Computed values

(La_Hf, V_O) defect pair at the 180° domain wall parallel to (010) in the polar orthorhombic Pca2₁ phase of Hf0.5Zr0.5O2, with the tetragonal pattern reversed and the polar layers in register, which is locally Pbca, cations ordered in planes that alternate along c, charge +1, defect at (0, 0, 0) and (-0.25, -0.25, 0.25) of the non-polar parent's cell, 3-fold O site, one defect per 53 Å² of wall by r2SCAN on r2SCAN+rVV10 geometries (remark: not checked against measurements; uncorrected for its images' field, which can attract the wall; the defect changes its form as the wall passes) -> magnitude of ΔE between the domains on either side of the wall 0.000 eV
180° domain wall on (100) in ferroelectric orthorhombic Pca2_1 Hf0.5Zr0.5O2 with Hf substituted for Zr at the wall, tetragonal distortion pattern retained, polar layers in registry, alternating (001) cation planes, q = 0, defect at fractional coordinates (0.5, 0, 0.5) of the nonpolar parent, 51 Å² of wall per defect by r2SCAN+rVV10 (remark: not checked against measurements) -> magnitude of ΔE between the domains on either side of the wall 0.001 eV